O at the Σ13 (510)[001] STGB in fcc Cu (one solute per 0.98 nm² of boundary area) was studied in r2SCAN (remark: not checked against measurements), where its solute segregation energy at the fracture surface, lowest-energy site of both surfaces, relative to an interstitial site in bulk Cu (negative means attraction to the surface) equals -2.28 eV.